Computed values

adsorbate-free Rh(111), C atom (bonded to 3 H and C) of intact adsorbed HNEtMe, at a coverage of 1.01/nm²; RPBE ΔSCF on r²SCAN+rVV10 geometries (remark: its lab check passed, but had no case like this); C 1s binding energy (referenced to the Fermi level, calibrated to one measured line) 284.63 eV
θ-Al₂O₃, oxygen vacancy (V_O), O site, CN = 3 (Al), d_avg = 1.83 Å, M = 1 μB (q = +1), 0 μB (q = 0), metastable at q = 0; HSE06 + one-dimensional multiphonon theory (remark: one charge is never the lowest (negative U); such values missed their lab check badly, and real capture can be far faster); σ_p (direct multiphonon, 300 K, q = 0) 3.7e-19 cm²; σ_p (direct multiphonon, 150 K, q = 0) 1.7e-19 cm²; σ_p (direct multiphonon, 450 K, q = 0) 1.2e-18 cm²; hole trapping coefficient at room temperature via direct multiphonon emission, trap charge state 0 prior to capture 1.7e-12 cm³/s; local Arrhenius activation energy of the cross-section for capturing a hole at charge 0, near 300 K 0.06 eV
rearranged form of amorphous SiO2 with OH, after adsorbing 4.1 HF per nm², removal of one surface atom as H2O(g), 1.45 nm² cell; r²SCAN+rVV10 (remark: not checked against measurements; a rebuilt layer, which a real surface needn't reach; an upper bound; one patch of a glass that a learned potential made); lowest removal energy found among the sites, with any ligands supplied by the surface 0.82 eV
vapor-phase oxidative addition (OA) step CoCl₂ + H₂O → CoH(OH)Cl₂; transition-state theory with Eckart tunneling on ωB97M-V//ωB97X-D3(BJ) (remark: this method missed its lab check on rates; needs a change of spin, so may be far slower; may be far slower at low pressure; a path in another spin may be far faster); log10 of the reaction probability per collision (100 °C, doublet path, high-pressure limit) -42.5; log10 of the reaction probability per collision (200 °C, doublet path, high-pressure limit) -34.2; log10 of the reaction probability per collision (300 °C, doublet path, high-pressure limit) -28.8; log10 of the reaction probability per collision (400 °C, doublet path, high-pressure limit) -24.9
HCHO(a) → CH₂(a) + O(a) on Ir(111) precovered with 1.9 hexafluoroacetylacetonato ligands/nm², 1.61 nm² cell, hfac: hexafluoroacetylacetonate; RPBE//rev-vdW-DF2 (remark: the clean surface's cell may differ in width); coverage-induced shift of the transition-state energy from its clean-surface value, both relative to the gas phase 0.65 eV
CoCp(CO)2 adsorbed on Si-terminated CoSi2(111) precovered with 8.1 Cl per nm², 1.49 nm² surface supercell; RPBE//rev-vdW-DF2 (remark: the same calculation in rev-vdW-DF2 missed its lab check on clean surfaces; the surface itself rearranges; it binds differently on the clean surface); change in adsorption energy relative to the clean surface (positive = weaker binding) 0.06 eV
interstitial O in amorphous In-Ga-Zn oxide (In:Ga:Zn = 1:2:1), mean over sites; r²SCAN + transition-state theory (remark: a learned potential made the glass; not checked against measurements; it may sooner change its charge at most sites; a lower hop is often missed); log10 of the lowest-barrier hop rate per second, charge 0, O-O bond passing to another pair of O, at 100 °C -1.9; log10 of the lowest-barrier hop rate per second, charge 0, O-O bond passing to another pair of O, at 250 °C 2.4; log10 of the lowest-barrier hop rate per second, charge 0, O-O bond passing to another pair of O, at 400 °C 4.7
polar orthorhombic HfO₂ in Pca2₁, lanthanum-tantalum pair (La_Hf–Ta_Hf), charge -3, spin 1/2, about C1 symmetry, nucleus: O with 1 Ta at 2.05 Å, 2 Hf at 2.07 Å and 1 La at 2.57 Å, 2.05 Å from the atom with the most spin; HSE06 (remark: the electron may be partly the host's own); principal component of A(¹⁷O) with the smallest absolute value 5.17 MHz; oxygen-17 hyperfine interaction tensor eigenvalue with the middle absolute value 5.86 MHz; largest-magnitude principal value of the ¹⁷O hyperfine tensor -8.22 MHz; A_iso^core(¹⁷O) 1.83 MHz
Si-O bond breaking by H₃PO₄(aq) in SiO₂ modeled as a SiF₃-OSi(OH)₃ cluster, microsolvated by 2 extra waters, 1 mol/L etchant, associative route; ωB97M-V/SMD//B3LYP-D4 (remark: this method missed its lab check; the vibrations don't confirm a saddle); ΔE_el(separated reactants → TS4, Si–O scission) -28.2 kJ/mol
the reaction Al(iPr-amd)I* → AlI* + iPr-amd* on Al/Cu-terminated η2-CuAl(001) (axes b < c < a), iPr-amd: N,N'-diisopropylacetamidinate; harmonic transition-state theory on r²SCAN+rVV10//rev-vdW-DF2 (remark: the same calculation in rev-vdW-DF2 missed its lab check on barriers); log10 of the rate constant of the forward reaction in s⁻¹ at 200 °C 0.1; log10 of the rate constant of the forward reaction in s⁻¹ at 300 °C 2.6; log10 of the rate constant of the forward reaction in s⁻¹ at 400 °C 4.4; common logarithm of the rate constant of the back reaction in s⁻¹ per site, at 300 °C and unit coverages 3.9
monoclinic ZrO₂ in P2₁/c, chromium replacing zirconium (Cr_Zr), charge -2, spin 2, about C1 symmetry, nucleus: Cr with 4 O at 1.98 to 2.12 Å, part of the defect and with the most spin; HSE06 (remark: not checked against measurements); C_Q(⁵³Cr) -9.50 MHz; nuclear quadrupole coupling asymmetry η 0.39
(110) surface of silicon with one H atop every top-layer Si atom, etch step (*Si)(*SiH)2SiBr + Br(g) → (*SiH)2SiBr2 + *Si• (Br• breaking the Si-Si back bond), surface unit cell of 1.25 nm²; r²SCAN+rVV10; new silicon–bromine bond length in the product 2.25 Å
amorphous In-Ga-Zn oxide (In:Ga:Zn = 2:3:1), O atom (bonded to 1 In and 2 Ga; 2.71 Å from the defect) at an O vacancy holding one H (charge +1; as H on metal; the missing O was bonded to 2 Ga and 1 Zn; nearest metals Ga at 1.7 Å, Ga at 1.7 Å, Zn at 2.6 Å, Ga at 3.5 Å and Zn at 3.5 Å); r2SCAN (remark: not checked against measurements; a learned potential made the glass; includes a lasting rearrangement of the glass; without the cell's charged background, about 0.2 eV higher per unit of positive charge; with the core hole its sign may differ); initial-state O 1s core-level binding energy shift relative to the O average in the defect-free film 0.29 eV; initial-state contribution to the O 1s binding energy shift, referenced to the same atom with no defect present -0.23 eV
hexagonal NbSi₂ in P6₂22, C40-type, [0001] tensile loading, transverse and shear stresses relaxed; r2SCAN; volume strain ε_V in tension at ε = 15% 10.0 %
one H2 molecule on free-standing graphene with a divacancy whose 4 rim atoms each carry one H; r²SCAN+rVV10; ZPE correction to the energy of the transition state for passing through, relative to the free gas 0.168 eV
SiH3Cl adsorbed on Si-terminated TaSi2(10-12) precovered with 15.7 F per nm², 1.53 nm² cell; rev-vdW-DF2 (remark: this method missed its lab check on clean surfaces; the surface itself rearranges; the layer rearranges into a lower form than its reference; an adsorbed state may be short-lived; it may split as it lands; the layer has a lower arrangement that the search missed; the search may have missed a lower arrangement of the layer; may include a further rebuilding of the surface; it binds differently on the clean surface); change in adsorption energy relative to the clean surface (positive = weaker binding) 0.59 eV
InP, phosphorus-silicon pair (P_In–Si_In), charge +2, spin 1/2, about Cs symmetry, nucleus: P with 1 Si at 2.28 Å and 2 In at 2.62 Å, with the most spin; HSE06 (remark: the isotropic part lacks core polarization); ³¹P principal hyperfine coupling constant (smallest in magnitude) 629 MHz; ³¹P principal hyperfine coupling constant (intermediate in magnitude) 641 MHz; largest-magnitude principal value of the ³¹P hyperfine tensor 994 MHz
AlN, osmium replacing aluminum (Os_Al), charge +2, spin 1/2, about Cs symmetry, nucleus: Al with 4 N at 1.87 to 1.95 Å, 3.25 Å from the atom with the most spin, mean of 2 alike; PBEsol on HSE06 geometries (remark: the isotropic part lacks core polarization); ²⁷Al Fermi contact coupling A_iso 7.25 MHz; ²⁷Al anisotropic hyperfine constant b (A∥ = a + 2b) 2.20 MHz
gas-phase ion-pair formation e⁻ + PdCpF → PdCp⁺ + F⁻ + e⁻; CCSD(T)//ωB97X-D3(BJ) (remark: not checked against measurements; a ground state's spin is unsure); thermodynamic threshold energy at 0 K 7.39 eV
Te_Se–V_Se complex with both defects in the same Se plane of free-standing monolayer 2H-WSe₂; HSE06 (remark: such sites, shapes and spins missed their lab check); spin magnetic moment per supercell, charge state 0 0.0 Bohr magnetons; shortest Te–W interatomic distance at charge 0 2.69 Å; net Bader charge of Te in the 0 charge state -0.28 e; spin magnetic moment per supercell, charge state -1 1 Bohr magnetons; shortest Te–W interatomic distance at charge -1 2.70 Å; net Bader charge of Te in the -1 charge state -0.32 e
OsAl in Pm-3m, dissolved K, rich limits set by the pure elements or spontaneous vacancies, ignoring other compounds; optB86b-vdW on r²SCAN geometries (remark: the same calculation in r2SCAN missed its lab check; this route is in doubt); equilibrium activation energy for diffusion by the Os vacancy mechanism, relative to its most stable site (Os-rich limit) 3.71 eV; activation energy for Os-vacancy-mediated diffusion at equilibrium under Al-rich conditions, referenced to the most stable site 2.97 eV
H-terminated Ge(111) (one H per top Ge atom) with 3.2 HCl per nm² adsorbed, removal of one surface atom as GeCl2(g), surface unit cell of 1.25 nm²; r²SCAN+rVV10 (remark: not checked against measurements; a rebuilt layer, which a real surface needn't reach; an upper bound); lowest removal energy found among the sites, with any ligands supplied by the surface 3.47 eV
B1 PbS, interstitial nitrogen atom (Nᵢ); HSE06 (remark: a lower state may be missing; a charge may not be stable; this method missed its lab check); highest stable charge q 1 e
extra Sc atom in fluorosilicate glass (SiOF) with 7% F, charge state +1, averaged over the lowest-energy site in each cell; r2SCAN (remark: the glass is a bond-switching model); Bader partial charge of scandium 2.01 e; total magnetisation 0.0 Bohr magnetons